amorphous HfO2 with 6.7 OH per nm², recoil ejection of O from the surface, kick along the outward normal to the O atom, which has 3 O-Hf bonds to the surface and lies 3.17 Å below the highest atom, 1.19 nm² cell at 0 K by r²SCAN molecular dynamics (remark: not checked against measurements; a learned potential made the glass) => estimated final outward KE of ejected O following a recoil of 12.65 eV 0.90 eV, estimated final outward KE of ejected O following a recoil of 14.03 eV 2.84 eV